When the complex formed by Au on a lattice site and a Li interstitial defect in c-silicon (charge +1, spin 3/2, about C3v symmetry, nucleus: Si with 3 Si at 2.35 to 2.38 Å, 1 Au at 2.47 Å and 1 Li at 2.77 Å, 2.47 Å from the atom with the most spin, mean of 3 alike) is calculated with hybrid DFT (HSE06) (remark: the ground state is unsure; the isotropic part lacks core polarization), the smallest-magnitude principal value of the ²⁹Si hyperfine tensor is -19.3 MHz, the ²⁹Si hyperfine parameter A$_2$ (principal values ordered by magnitude) is -19.3 MHz and the ²⁹Si principal hyperfine coupling constant of largest magnitude is -50.8 MHz.
When the complex formed by Al incorporated on the Si sublattice and O on the N site in sinoite (disilicon dinitride oxide) (charge -1, spin 1/2, about C1 symmetry, nucleus: Si with 1 O at 1.62 Å and 2 N at 1.74 to 1.75 Å, with the most spin) is calculated with hybrid DFT (HSE06) (remark: this charge is never the stable one; the isotropic part lacks core polarization), the smallest-magnitude principal value of the ²⁹Si hyperfine tensor is -857 MHz, the ²⁹Si hyperfine parameter A$_2$ (principal values ordered by magnitude) is -857 MHz and the ²⁹Si principal hyperfine coupling constant of largest magnitude is -1036 MHz.